{"formula": "rhombohedral CaFCl", "sg": "R-3m", "xc": "r²SCAN+D3(BJ)", "unit-cell edge length a [angstrom]": 3.934, "unit-cell edge length c [angstrom]": 27.09, "calculated density [g/cc]": 2.594, "average distance from each atom to its closest neighbor [angstrom]": 2.442, "average bond length from Ca to its 7 closest atoms [angstrom]": 2.520}
{"formula": "tetragonal Ti4Cr4C3N", "sg": "I4mm", "xc": "r2SCAN", "unit-cell edge length a [angstrom]": 4.273, "unit-cell edge length c [angstrom]": 14.04, "calculated density [g/cc]": 5.822, "average distance from each atom to its closest neighbor [angstrom]": 1.979}
{"formula": "Ge9C", "sg": "R3m", "case": "+0.8% uniaxial strain along [0001]", "xc": "r2SCAN", "unit-cell edge length a [angstrom]": 3.879, "unit-cell edge length c [angstrom]": 47.94, "calculated density [g/cc]": 5.309, "average distance from each atom to its closest neighbor [angstrom]": 2.317, "d_min(Ge–first shell) [angstrom]": 1.993, "longest Ge bond length in the first coordination shell [angstrom]": 2.471}
{"formula": "CNAS (Ca3Al3Si2NbO14)", "xc": "r2SCAN", "unit-cell edge length a [angstrom]": 8.010, "unit-cell edge length c [angstrom]": 4.912, "calculated density [g/cc]": 3.494, "average distance from each atom to its closest neighbor [angstrom]": 1.790, "average bond length from Al to its 4 closest atoms [angstrom]": 1.770}